{"compound": "chromium(III) oxychloride (CrOCl)", "space_group": "Pmmn, no. 59", "method": "r²SCAN+U+rVV10, averaged at 300 K", "average hole effective mass [m₀]": 1.19}
{"compound": "Cs2AsCl5", "space_group": "I4mm", "method": "r²SCAN+rVV10", "density ρ [g/cm3]": 3.23, "formation energy with respect to competing phases [meV atom⁻¹]": 36, "cohesive energy [eV atom⁻¹]": 3.06}
{"compound": "silicon mononitride (SiN)", "space_group": "Cmc21, no. 36", "method": "HSE06", "calculated direct band gap [eV]": 3.29}
{"compound": "Ge2As2Te", "space_group": "Cc", "method": "r²SCAN+D4", "density ρ [g/cm3]": 5.43}